Computed values

formula  theory  work of separation [J/m²]  shortest distance across [Å]  interface dipole [eV]
columbite CaNb$_2$O$_6$(100) deposited on rocksaline MgMoN$_2$(10$\bar{1}$0), coincidence cell 2  r²SCAN+rVV10  1.30  2.14  -2.94
P42/mnm MgF2(110) on P42/mnm SnO2(100)  r²SCAN+rVV10  0.767  1.96  -0.0607